Calculated properties

| Compound | Symmetry | Method | Harmonic mean of the directional hole effective masses [m₀] |
|---|---|---|---|
| Ag2GeTeO6 | R3 | r2SCAN+D3(BJ)-ATM | 1.660 |